{"formula": "AlN(10-10) (clean surface)", "case": "surface Al atom (bonded to 3 N, and to N of the adsorbate; 0.1 Å above the adsorbate-free surface's top heavy atom) beside reacted HfCp(NMe2)3 (split into C9H17HfN2 (on Al and N) and C2H6N (on Al)), coverage = 0.59/nm2", "xc": "r2SCAN ΔSCF on r2SCAN+rVV10 geometries", "remark": "its lab check passed, but had no case like this; its calibration, in a metal, may not carry over; other products may be lower", "Al 2p3/2 core-level binding energy (CLBE, from the surface's pre-adsorption vacuum level, aligned to one measured peak) [eV]": 77.25}
{"formula": "uncovered (111) face of aluminum", "case": "surface Al atom (bonded to 9 Al, and to Zr of the adsorbate; 0.2 Å above the adsorbate-free surface's top heavy atom) beside intact adsorbed ZrCp(NMe2)3, coverage = 0.91/nm2", "xc": "PBEsol ΔSCF on r2SCAN+rVV10 geometries", "remark": "its lab check passed, but had no case like this; partly dissociated, with a bond stretched by over 18%", "EB(Al 2p3/2) (EF = 0, calibrated to one experimental line) [eV]": 72.51, "XPS chemical shift of Al 2p3/2 from the substrate component [eV]": -0.13}
{"formula": "clean α-Al2O3(0001)", "case": "surface Al atom (bonded to 5 O; 1.5 Å below the adsorbate-free surface's top heavy atom) beside the adsorbed product of the step BCl3 → BCl2* + Cl*, coverage = 0.73/nm2", "xc": "r2SCAN ΔSCF on r2SCAN+rVV10 geometries", "remark": "its lab check passed, but had no case like this; its calibration, in a metal, may not carry over; the product may have lower forms", "Al 2p3/2 core-level binding energy (CLBE, from the surface's pre-adsorption vacuum level, aligned to one measured peak) [eV]": 78.81}